SiH2(NHtBu)2 adsorbed on hydroxylated monoclinic ZrO2(-111), with 4.5 bridging OH per nm², molecular adsorption, coverage 0.75 nm⁻²; ωB97M-V//r2SCAN+rVV10 (remark: not checked against measurements; a bond of the surface opens); adsorption energy (negative if bound) -1.99 eV
SiH3(NiPr2) on the siloxane-terminated α-quartz SiO2(0001) surface, molecular adsorption, coverage 0.70 nm⁻²; RPBE-D3//r2SCAN+rVV10 (remark: not checked against measurements); adsorption energy (negative if bound) -0.48 eV
iPrOH adsorbed on bare TiN(100), molecular adsorption, coverage 0.86 nm⁻²; vdW-DF2 (remark: the same calculation in r2SCAN+rVV10 missed its lab check); adsorption energy (negative if bound) -0.77 eV
SiH(NMe2)3 adsorbed on β-Si3N4(0001) with 6.0 F and 6.0 NH per nm², molecular adsorption, coverage 0.67 nm⁻²; ωB97M-V//r2SCAN+rVV10 (remark: not checked against measurements); adsorption energy (negative if bound) -0.77 eV
Rh(acac)(cod) adsorbed on Rh(111) precovered with 0.6 acac per nm², 1.57 nm² cell, acac: acetylacetonate, cod: 1,5-cyclooctadiene; optB88-vdW//rev-vdW-DF2 (remark: the same calculation in rev-vdW-DF2 missed its lab check on clean surfaces); adsorption energy (negative if bound) -2.76 eV; change in adsorption energy from the clean surface (positive if weaker) -0.02 eV
AlH(CH3)I adsorbed on Al-terminated γ-TiAl(110); rev-vdW-DF2 (remark: this method missed its lab check; some starts fell apart, so it may be short-lived); adsorption energy (negative if bound) -1.90 eV; formation energy (against Al(s), CH4(g), HI(g) and H2(g)) -1.80 eV
SiH4 adsorbed on clean Si(100)-(2×2), primitive cell, buckled dimers, molecular adsorption, coverage 0.85 nm⁻²; RPA+rSE@PBEsol//r2SCAN+rVV10 (remark: not checked against measurements; at best metastable, as a reacted form is lower in r2SCAN+rVV10); adsorption energy (negative if bound) -0.33 eV
MeOH adsorbed on aminated monoclinic HfO2(001), with 3.8 bridging NH2 and 3.8 bridging OH per nm², molecular adsorption, coverage 0.95 nm⁻²; rev-vdW-DF2//r2SCAN+rVV10 (remark: not checked against measurements; the surface is metastable, as it has a lower form); adsorption energy (negative if bound) -0.88 eV